First-principles data

* Hf3TiO8 (I-42m): rVV10 theoretical minimum direct band gap 3.619 eV
* Pb₂BiSbSe₅ (Cm): LDA theoretical minimum direct band gap 0.689 eV